IrO2 (P42/mnm), rutile-type structure, in shear on (010) along [001], other stresses relaxed / r2SCAN meta-GGA (remark: run without spin, though a magnetic state lies lower at the highest stress; past the peak, where the crystal may have given way) / interatomic distance of the most elongated Ir-O neighbor pair at 42.9% applied shear strain: 2.187 Å